Formula	Symmetry	Case	Theory	Classification margin from one-shot GW [eV]	Signed inversion gap at the G0W0 level (negative when bands are inverted) [eV]
In2SbAs	P-4m2	start: HSE06	G₀W₀@HSE06 with spin-orbit coupling	0.29	0.29
CaPb3TeS3	Pm-3m	start: HSE06	G₀W₀@HSE06 with spin-orbit coupling	0.15	0.15
Sc₂Te₃ (scandium sesquitelluride)	C2/m, #12	start: HSE06	G₀W₀@HSE06 with spin-orbit coupling	0.67	0.67
ordered HgTe₀.₅S₀.₅	I4̄2d, #122	start: r²SCAN	G0W0's levels and their symmetry (from r²SCAN, with HSE06's spin-orbit coupling)	0.16	-0.36
Fe₃NiP₁₀S₂	P1̄, #2	start: HSE06	G₀W₀@HSE06 with spin-orbit coupling	0.31	0.31
Hg₃SeS₂	Pnma, #62	start: HSE06	G₀W₀@HSE06 with spin-orbit coupling	0.85	0.85